Computed values

r²SCAN gives the (121) face of Zr$_{2}$Al$_{5}$Si in P2$_{1}$/m a work function of 4.05 eV.

r²SCAN gives the (11$\bar{2}$0) face of Ir$_{2}$InSb in P$\bar{6}$m2 a work function of 4.76 eV.

r²SCAN predicts that the (11$\bar{2}$2) face of PdPb in P6$_{3}$/mmc has a work function of 4.06 eV.

r²SCAN predicts that the (210) face of V$_{2}$W in Fd$\bar{3}$m has a work function of 3.91 eV.

r²SCAN predicts that the (120) face of MnCo$_{3}$ in Cmmm has a work function of 4.61 eV.

r2SCAN+rVV10 predicts that the (001) face of TiNb$_{2}$Te in P4/nmm has a work function of 4.16 eV.

GGA-PBEsol predicts that the (013) face of Hf$_{3}$ON in Fddd has a work function of 3.05 eV.

r2SCAN+rVV10 predicts that the (10-11) surface of Sn3Sb4 in R-3m has a work function of 4.43 eV.

r²SCAN gives the (110) face of FeRu$_{2}$Al$_{4}$Si in P4/mmm a work function of 4.64 eV.

r²SCAN predicts that the (100) face of MgPt$_{2}$Be$_{2}$ in P4/mbm has a work function of 3.47 eV.

r2SCAN+rVV10 gives the (01-11) surface of BaSn2S2 in P-3m1 a work function of 4.32 eV.

r²SCAN predicts that the (130) face of Ta$_{3}$Ge in Cmcm has a work function of 4.53 eV.

GGA-PBEsol gives the (110) surface of MgPdSn in F-43m a work function of 4.18 eV.

r²SCAN predicts that the (001) face of Sc$_{3}$Se$_{4}$ in C2/m has a work function of 4.15 eV.

r²SCAN gives the (001) face of MoB in Pnma a work function of 4.05 eV.

r²SCAN predicts that the (111) face of Zr$_{6}$Al$_{2}$N in Fm$\bar{3}$m has a work function of 4.02 eV.

r²SCAN predicts that the (10$\bar{1}$2) face of ThAu$_{2}$Sn in P6$_{3}$/mmc has a work function of 3.97 eV.

r²SCAN gives the (010) face of orthorhombic CoTe$_{2}$ in Pnnm a work function of 4.66 eV.

As measured, CrB2 (P6/mmm) has a work function of 3.18 eV. r²SCAN predicts that the (10$\bar{1}$3) face of CrB$_{2}$ in P6$_{3}$/mmc (nonmagnetic calculation) has a work function of 4.08 eV.

r²SCAN gives the (10$\bar{1}$4) face of TiFe$_{4}$Co$_{2}$Al$_{2}$Si$_{3}$ in P$\bar{3}$m1 (nonmagnetic calculation) a work function of 4.79 eV.

r2SCAN+rVV10 gives the (211) surface of L12 ZrPt3 in Pm-3m a work function of 4.82 eV.

r2SCAN+rVV10 gives the (10$\bar{1}$3) face of Mo$_{2}$Tc in P$\bar{3}$m1 a work function of 4.54 eV.

r²SCAN gives the (001) face of Y$_{2}$InN in Cmcm a work function of 2.98 eV.

r2SCAN+rVV10 predicts that the (100) surface of Li5Te4F in I-4 has a work function of 5.61 eV.